{"formula": "Se6Te4Zr5", "sg": "P-3m1, trigonal", "case": "+1% biaxial strain in the (0001) plane", "xc": "rVV10", "computed electronic band gap [eV]": 0.0}